DFT results

KZn2BSe3Cl2 (space group R32, rhombohedral)
functional: LDA
hole mass (harmonic mean over directions): 0.576 m_e

Ge2AlTaO6 (space group Pmm2, orthorhombic)
functional: GGA-PBEsol
remark: doubtful
hole mass (harmonic mean over directions): 0.695 m_e

CsRbInGaO4 (space group I-4, tetragonal)
functional: r²SCAN
hole mass (harmonic mean over directions): 2.271 m_e
highest zone-centre vibration of the computed cell: 740.5 cm⁻¹
energy of mixing from CsRbGa2O4 and CsRbIn2O4 in the I-4 structure: 6.041 meV/atom

Mg6TiO8 (space group Fm-3m, cubic)
functional: mBJ
hole mass (harmonic mean over directions): 2.507 m_e

Zn3STe2 (space group Imm2, orthorhombic)
functional: TASK
hole mass (harmonic mean over directions): 0.313 m_e

Cd3ZnS2Te2 (space group Pmm2, orthorhombic)
functional: r²SCAN
hole mass (harmonic mean over directions): 0.271 m_e

Cu2AgC3N3S3 (space group Cm, monoclinic)
functional: HSE03
hole mass (harmonic mean over directions): 0.729 m_e
shear modulus (Hill average): 11.58 GPa
Young's modulus (Hill average): 31.26 GPa
highest zone-centre vibration of the computed cell: 2264 cm⁻¹
energy of mixing from CuCNS and AgCNS in the R3m structure: 2.845 meV/atom
Poisson's ratio (Hill average): 0.349

CsRb2InBrCl3 (space group Pm, monoclinic)
functional: LDA
remark: doubtful
hole mass (harmonic mean over directions): 1.566 m_e